Simulation summary

Formula & Space group & Case & Functional & Remark & Surface energy [J/m²] \\
\hline
tetragonal VWSn(101) & I4/mmm & 9.4 Å thick layer & AM05 & doubtful: it includes the strain energy of another functional's geometry & 2.35 \\
tetragonal NbRhAl$_2$(110) & P4/mmm & 4.1 Å thick layer & PET-OMAD-S (machine-learned potential) & - & 1.82 \\
monoclinic Ca$_2$Hf$_3$O$_8$(100) & C2/m & 5.2 Å thick layer & DFT-PBEsol & - & 0.76 \\
orthorhombic Ca$_3$Zn(010) & Pnma & 14.9 Å thick layer & r2SCAN+rVV10 & - & 0.64 \\
monoclinic Mg$_2$Pd$_2$In$_3$(100) & C2/m & 9.1 Å thick layer & MS1 & doubtful: it includes the strain energy of another functional's geometry & 0.94 \\
SrZnGa & P63/mmc & (11-20) surface, 9.1 Å film & mBEEF & doubtful: it includes the strain energy of another functional's geometry & 0.88 \\
rhombohedral AuCrTe$_2$(11-20) & R-3m & 7.9 Å thick layer & r2SCAN+rVV10 & doubtful: it includes the strain energy of another functional's geometry & 0.57 \\
orthorhombic TiAl(010) & Pmma & 13.5 Å thick layer & mBEEF & doubtful: it includes the strain energy of another functional's geometry & 1.61 \\
monoclinic NaAgF$_2$(100) & C2/m & 13.6 Å thick layer & SevenNet-l3i5 (machine-learned potential) & - & 0.19 \\
orthorhombic Cs$_2$LiSb(010) & Cmcm & 8.7 Å thick layer & HISS & doubtful: it includes the strain energy of another functional's geometry & 0.27 \\
SrPdNiZn & R3m & (11-20) surface, 4.3 Å film & MACE-MPA-0 (machine-learned potential) & - & 0.91 \\
CaNi2 & P63/mmc & (10-10) surface, 4.3 Å film & DFT (r2SCAN) & doubtful & 0.99 \\
tetragonal Hf$_5$Te$_4$(110) & I4/m & 15.0 Å thick layer & PET-MAD-S 1.6 (machine-learned potential) & - & 0.54 \\
YCo2Zn & R3m & (11-20) surface, 6.0 Å film & HISS & doubtful: it includes the strain energy of another functional's geometry & 1.34 \\
tetragonal HfZr$_2$Ga$_2$(101) & P4/mbm & 11.5 Å thick layer & DFT (r2SCAN) & - & 2.03 \\
trigonal IrCu$_2$(0001) & P-3m1 & 12.6 Å thick layer & DFT (r2SCAN) & - & 1.94 \\
Mg2Au4CuSn & R-3m & (10-10) surface, 6.6 Å film & r2SCAN+SOC & doubtful: it includes the strain energy of another functional's geometry & 0.88 \\
orthorhombic HfTiTe$_4$(110) & Imma & 8.3 Å thick layer & WC & doubtful: it includes the strain energy of another functional's geometry & 0.44 \\
Pd3Se2 & R32 & (0001) surface, 5.2 Å film & DFT (r2SCAN) & doubtful: it includes the strain energy of another functional's geometry & 1.00 \\
monoclinic Rb$_2$Li$_2$PbO$_4$(010) & C2/m & 6.9 Å thick layer & MACE-MPA-0 (machine-learned potential) & - & 0.70 \\
rhombohedral Y$_3$C(11-20) & R-3m & 7.1 Å thick layer & DFT-PBEsol & - & 1.20 \\
cubic Mn$_2$As(110) & F-43m & 3.9 Å thick layer & SevenNet-l3i5 (machine-learned potential) & - & 1.81 \\
monoclinic FeAs$_4$(001) & C2/m & 4.6 Å thick layer & SevenNet-l3i5 (machine-learned potential) & - & 0.75 \\
tetragonal TaGeSb(100) & P4/nmm & 5.6 Å thick layer & DFT (r2SCAN) & - & 1.65 \\
Ge3C & R-3m & (11-20) surface, 5.4 Å film & hybrid DFT (HSE06) & doubtful: it includes the strain energy of another functional's geometry & 0.57 \\
Ti2Au & I4/mmm & (001) surface, 22.3 Å film & DFT (r2SCAN) & - & 2.95 \\
hexagonal Sc$_3$RhGa$_3$Si$_2$(10-10) & P-62m & 17.0 Å thick layer & HSE12 & doubtful: it includes the strain energy of another functional's geometry & 1.42 \\
orthorhombic Cs$_2$PdS$_2$(010) & Immm & 7.4 Å thick layer & DFT-PBEsol & - & 0.41 \\
Rb2ZnAsH & P21/m & (010) surface, 8.4 Å film & PET-OMat-S (machine-learned potential) & - & 0.34 \\
K2TlPO4 & Imm2 & (100) surface, 14.2 Å film & SCAN+rVV10 & doubtful: it includes the strain energy of another functional's geometry & 0.57 \\
AuSn3Sb & P21/c & (001) surface, 5.9 Å film & hybrid DFT (HSE06) & doubtful: it includes the strain energy of another functional's geometry & 0.34 \\
cubic NaSrAs(110) & F-43m & 10.1 Å thick layer & optB88-vdW & doubtful: it includes the strain energy of another functional's geometry & 0.62 \\